Simulation summary

* Br3 Cd2 Cl7 Tl6 (Cm): r2SCAN+rVV10 K0 21 GPa